MN12-SX predicts that the neutral point defect v<sub>O</sub> (next to 2 Fe) in Ba<sub>3</sub>MgFe<sub>2</sub>O<sub>9</sub> [P-3m1, #164] (30-atom supercell) has a theoretical largest gap near E<sub>F</sub> of 1.490 eV, a theoretical occupied-unoccupied gap of 1.490 eV, a total magnetic moment per cell of 0.000 Bohr magnetons and a highest spin moment of any atom of 3.312 Bohr magnetons.